Cs2NpNb3O12 (R-3m) was studied in r²SCAN shifted to the HSE06 gap+SOC, where its no(589 nm) equals 2.26 and its refractive index for 589 nm light polarised parallel to the c-axis equals 2.21.
MnTeCl6 (C2/m) was studied in r²SCAN+U+rVV10 shifted to the HSE06 gap, where its refractive index for 589 nm light polarised parallel to the b-axis equals 2.17, its 589 nm refractive index along an indicatrix axis inclined at 5° to a equals 2.19 and its n (λ = 589 nm, E nearly ⊥ ab) equals 2.32.